With r2SCAN, we obtain for the (11-20) facet of Ag1 In1 Se2 (space group R-3m) (slab thickness = 3.9 Å) an IP of 6.20 eV.
Calculations on neutral antisite vanadium on the Nb sublattice in Nb2 V1 W1 (space group P4/mmm) (32-atom host supercell, chemical potentials taken from the elemental phases) with PBEsol (remark: not the ground state; doubtful) yield a formation energy of 0.16 eV.
With PBEsol, we obtain for a neutral Pt monovacancy (V_Pt) (site 3 of 4) in Mg2 Pt9 Sn1 (space group P4/mmm) (24-atom host supercell, chemical potentials taken from the elemental phases) a formation energy of 2.18 eV.
Calculations on a neutral Pd-on-Zr antisite in Zr2PdSi2 (space group P4/mbm) (40-atom cell, from the pure elements) with optB88-vdW (remark: doubtful: it includes the strain energy of another functional's geometry) yield a formation energy of 1.57 eV.
With N12, we obtain for a neutral Sn interstitial (Snᵢ) in Cu1 Rh2 Sn2 (space group Pmma) (30-atom host supercell, chemical potentials taken from the elemental phases) (remark: doubtful: it includes the strain energy of another functional's geometry) a formation energy of -0.19 eV.
With r2SCAN, we obtain for As4 Ba6 Bi1 Sb1 (space group P31m) a ρ of 5.130 g/cm3, a mean distance to the closest neighbouring atom of 3.050 Å, a unit-cell parameter a of 9.005 Å, a c-axis length of 6.704 Å, an average Bi nearest-neighbor distance of 2.907 Å and an average Sb nearest-neighbor distance of 2.907 Å.
Calculations on Ca1 Ge2 Ni1 Si1 (space group I4mm) with TM yield a DOS near EF (about ±0.2 eV) of 0.323 states/eV per atom.
Calculations on the (11-20) facet of O4 Sr1 U1 (space group R-3m) (slab thickness = 3.9 Å) with HISS yield a computed band gap Eg of 4.72 eV.
Calculations on the (1 0 1) facet of Ca1 Cu4 Ni2 (space group I4/mmm) (slab thickness = 11.3 Å) with r2SCAN yield a surface formation energy of 1.71 J m-2.
Calculations on a neutral Cs monovacancy (V_Cs) in Br3 Cs1 K2 (space group P-3m1) (24-atom simulation cell) with MVS yield a total spin moment ms of the cell of 1.003 μ_B and a highest spin moment of any atom of 0.084 μ_B.
Calculations on an In-on-Ru substitution (In_Ru) in Co2 Ni1 Ru1 (space group P-6m2) (1/9 substitution) with PBEsol yield a substitution energy of 1.01 eV.
Calculations on the (11-20) surface of SrNiTeO6 (space group P312) (7.5 Å film) with HSE06 (remark: doubtful: the cells may be in different spin or electronic states, so their differences needn't come from the stated change) yield a computed band gap Eg of 2.02 eV.
Calculations on the (1 1 0) facet of Al4 Cu3 Mn1 (space group P4/mmm) (slab thickness = 4.1 Å) with HSE06 yield a vacuum work function of 4.27 eV.
With PBEsol, we obtain for neutral antisite Rh on the In sublattice (Rh_In) in In2 Ir1 Rh1 (space group P4/mmm) (32-atom host supercell, chemical potentials taken from the elemental phases) a formation energy of 1.39 eV.
Calculations on a Hg-on-Al substitution (Hg_Al) (next to 4 As) in Al4 As3 Ga2 N3 (space group P3m1) (1/12 substitution) with vdW-DF3-opt1 (remark: doubtful: it includes the strain energy of another functional's geometry) yield a substitution energy of 1.59 eV.
With B3LYP, we obtain for a Hg-on-Tl substitution (Hg_Tl) in Ag1 F6 Sc1 Tl2 (space group I4/m) (1/6 substitution) a computed width of the largest electronic gap close to EF of 2.078 eV, a computed energy gap between occupied and unoccupied states of 1.524 eV, a total spin moment ms of the cell of 1 μ_B and a highest spin moment of any atom of 0.495 μ_B.